Computed values

Formula & Case & Theory & Remark & Result \\
\hline
surface of dried amorphous SiO$_2$, with exposed Si atoms under strain and 1.4 free OH per square nanometre & N atom (in C3H8N; bonded to 2 C, and to Si of the surface; accepting an H bond from O) of reacted Hf(NEtMe)4 (split into C6H16HfN2 (on O and Si) and 2 × C3H8N (on Si)), θ = 0.69 nm⁻² & r2SCAN ΔSCF on r2SCAN+rVV10 geometries & its lab check passed, but had no case like this; one small patch, and a learned potential made the glass; the surface is metastable, as it has a lower form; other products may be lower & N 1s BE (vs. E$_{vac}$ of the adsorbate-free surface, one-point calibration to experiment) 404.10 eV \\
amorphous Si3N4 with 4.3 NH2 and 4.3 NH per nm² & surface N atom (bonded to 3 Si; 3.7 Å below the adsorbate-free surface's top heavy atom) beside intact adsorbed ZrCp(NMe2)3, coverage 0.86 per nm² & PBEsol ΔSCF on r2SCAN+rVV10 geometries & its lab check passed, but had no case like this; one small patch, and a learned potential made the glass; the surface is metastable, as it has a lower form; partly dissociated, with a bond stretched by over 18%; a bond of the surface opens & N 1s BE (vs. E$_{vac}$ of the adsorbate-free surface, one-point calibration to experiment) 401.35 eV; N 1s relative binding energy (substrate line set to zero) 0.18 eV \\
amorphous HfO$_2$ with 6.7 F atoms/nm² & N atom (bonded to 2 C, and to Hf of the surface) of intact adsorbed pyridine, θ = 0.84 nm⁻² & PBEsol ΔSCF on r2SCAN+rVV10 geometries & its lab check passed, but had no case like this; one small patch, and a learned potential made the glass; the surface is metastable, as it has a lower form & N 1s BE (vs. E$_{vac}$ of the adsorbate-free surface, one-point calibration to experiment) 405.45 eV \\